{"compound": "AlGaN2 (aluminum gallium nitride)", "space_group": "P-4m2", "method": "r2SCAN", "atomic volume [A^3/atom]": 11}